Q: What does r2SCAN+D3(BJ) give for Mg8SeTe7 (Fmm2) ((100) in-plane biaxial strain of -0.75%)?
A: The directionally averaged hole effective mass (harmonic mean) is 0.495 m_0.